Calculated properties

| Compound | Case | Method | Remark | E_HOMO (slab, vs. vacuum, after reaction, any gas product removed) [eV] | Energy of the slab's lowest unoccupied state relative to the vacuum level after reaction and removal of any gas-phase product [eV] | Change in outward dipole moment per cell from the pre-reaction to the post-reaction surface (any gaseous product removed) [e Å] |
|---|---|---|---|---|---|---|
| α-cristobalite SiO2(101) surface with 4.9 NH2/nm² | reaction N-H* + AlMe3 → N-AlMe2* + CH4 (first ligand exchange), simulation cell of area 1.63 nm² | r2SCAN+rVV10 | the surface is metastable, as it has a lower form | -6.05 | -0.74 | -0.18 |